Crystal & Case & Functional & Remark & Result \\
\hline
near-interface O vacancy in Al$_{2}$O$_{3}$/GaN(0001) & 3.8 Å inside the a-Al$_{2}$O$_{3}$ layer, measured from interface 2 with the N-face (000-1) of GaN, site bonded to 4 Al atoms & HSE06 & one site in one model; this method missed its lab check & a$_{iso}$ (27Al, atom with the most spin, q = +1) 216.9 MHz \\
V_O defect in the interface region of Al$_{2}$O$_{3}$ on Si(001) & within the amorphous Al$_{2}$O$_{3}$ layer, 5.4 Å from its boundary with the upper (001) face of Si (interface 1), bonded neighbors of the site: 4 Al & HSE06 & one site in one model; this method missed its lab check & a$_{iso}$ (27Al, atom with the most spin, q = +1) 320.7 MHz \\
interstitial H near the interface of Al2O3 on As-terminated In0.5Ga0.5As(001) & in In$_{0.5}$Ga$_{0.5}$As, 1.6 Å from interface 2 (lower As-terminated In$_{0.5}$Ga$_{0.5}$As(001) face/Al$_{2}$O$_{3}$), bonded to 1 As for q = +1 and 1 As for q = -1 & HSE06 & one site in one model; this method missed its lab check & a$_{iso}$ (27Al, atom with the most spin, q = 0) 503.6 MHz \\
an O vacancy near the interface of Al2O3 on Ge(001) & 3.4 Å into the amorphous Al2O3 from interface 2, the lower (001) face of Ge against Al2O3, at a site bonded to 3 Al & HSE06 & one site in one model; this method missed its lab check & a$_{iso}$ (27Al, atom with the most spin, q = +1) 592.9 MHz \\